DFT results

Task: estimate the GGA-PBEsol result for MgCd₃S₂Te₂ (#8) (remark: without LO-TO splitting).
Answer: highest zone-center phonon 332 cm-1

Task: estimate the GGA-PBEsol result for K2Li3Br5 (C2/m) (remark: without LO-TO splitting).
Answer: highest zone-center phonon 353 cm-1

Q: What does PET-MAD-S 1.6 (machine-learned potential) give for KBaSb (#216) (remark: without LO-TO splitting)?
A: The highest zone-center phonon is 123 cm-1.

Task: estimate the PET-MAD-S 1.6 (machine-learned potential) result for AgGa3Al (P63mc) (remark: without LO-TO splitting).
Answer: highest zone-center phonon 252 cm-1

Q: What does SevenNet-0 (machine-learned potential) give for CaYS₂ (#194) (remark: without LO-TO splitting)?
A: The highest zone-center phonon is 277 cm-1.

Q: What does GGA-PBEsol give for CsK₂Cl₃ (#71) (remark: without LO-TO splitting)?
A: The highest zone-center phonon is 152 cm-1.

Q: What does r²SCAN give for TaRuCoGa (#216) (remark: without LO-TO splitting)?
A: The highest zone-center phonon is 217 cm-1.

Q: What does SevenNet-0 (machine-learned potential) give for GaAl₄P₄As (#44) (remark: without LO-TO splitting)?
A: The highest zone-center phonon is 408 cm-1.